DFT results

Sr2TiSnO6(100) in #87, film 11.2 angstroms in thickness / WC / conduction band minimum below the vacuum level: 3.67 eV
2H-MoSe2 in P63/mmc, neutral Mo vacancy, 24-atom cell, Mo-rich / MACE-MPA-0 (machine-learned potential) (remark: doubtful: it includes the strain energy of another functional's geometry) / E_form: 3.90 eV
In3B2AlSb6 in #3, silicon atom occupying an antimony lattice site (next to 1 B), 1/12 substitution / r²SCAN (remark: doubtful) / density of states N(E) averaged over approximately EF ± 0.4 eV: 0.163 states/eV per atom
Ga2O3 in R-3, (11-20) surface, 7.6 Å film / r2SCAN+D4 / surface energy per unit area: 1.57 J/m²